crystal  symmetry  case  theory  calculated largest energy gap near the Fermi level [eV]  calculated energy gap between occupied and unoccupied states [eV]
monoclinic KNaZn<sub>3</sub>O<sub>4</sub>  Cm, #8  -  DD-r²SCANH  4.096  4.096
hexagonal Rb<sub>2</sub>KAs  P6<sub>3</sub>/mmc, #194  -  r²SCAN  0.316  0.316
triclinic Rb<sub>2</sub>ZnP<sub>2</sub>Se<sub>6</sub>  P-1, #2  neutral vacancy on the Se sublattice (V<sub>Se</sub>) (site 3 of 6), 44-atom cell  HSE06  2.499  2.499
rhombohedral Sc<sub>6</sub>InN<sub>7</sub>  R-3, #148  neutral interstitial O atom (O<sub>i</sub>), 28-atom cell  M06-SX  2.483  2.483